Simulation summary

Crystal	Space group	System	Functional	Remark	Result
rhombohedral AlCrGaInO6	R3	all spins aligned parallel	r2SCAN	-	mean atomic volume 10.0 Å^3/atom
tetragonal Cr3Mo5	P4/mmm	-	PET-OMat-S (machine-learned potential)	-	heat of formation 0.07 eV atom⁻¹
Ca2Ni6SnC	R-3m	-	r2SCAN	-	crystal density 6.232 g/cm³; avg. NN distance r_NN 2.147 Å; lattice constant a 5.345 Å; unit-cell parameter c 18.19 Å; average distance from the Sn site to its 6 nearest neighbors 2.546 Å
Fe6InSb	P4/mmm	-	SCAN+rVV10	doubtful: it includes the strain energy of another functional's geometry	heat of formation 0.05 eV atom⁻¹
tetragonal Sn5Co4Fe	P4/mmm	-	PET-OMat-S (machine-learned potential)	-	G_Hill 21.22 GPa; polycrystalline Young's modulus (Hill) 59.99 GPa; C11 152.3 GPa; C12 100.4 GPa; C13 96.06 GPa; C33 153.4 GPa
cubic Sn4LaCa	F-43m	-	MACE-MPA-0 (machine-learned potential)	-	bulk elastic modulus 45 GPa
rhombohedral TaHfVS6	R-3	ordered, space group R-3, 0% unlike pairs	rev-vdW-DF2	-	density of states within about 0.4 eV of the Fermi energy 0.479 states/eV per atom; spin polarization near E_F 40.10 %; max. atomic spin moment m_s 1.289 Bohr magnetons; total energy with respect to the R3-ordered phase 9.956 meV atom⁻¹
orthorhombic SPF3	Pnma	-	LDA	doubtful: it includes the strain energy of another functional's geometry	heat of formation -0.92 eV atom⁻¹